Calculated properties

Fr2AgAu5S4 (space group P-1) by GGA-PBEsol → mean separation ⟨d⟩ between gold and its 2 closest neighbors 2.319 angstrom
Au2InAlS2Se2 (space group C2) by HSE → mean separation ⟨d⟩ between gold and its 2 closest neighbors 2.377 angstrom
AgAuGa2Se4 (space group #10) by r²SCAN → mean separation ⟨d⟩ between gold and its 2 closest neighbors 2.424 angstrom, mean separation ⟨d⟩ between silver and its 2 closest neighbors 2.495 angstrom
Ag5AuO4 (space group #12) by r²SCAN → mean separation ⟨d⟩ between gold and its 2 closest neighbors 1.986 angstrom, mean separation ⟨d⟩ between silver and its 2 closest neighbors 2.039 angstrom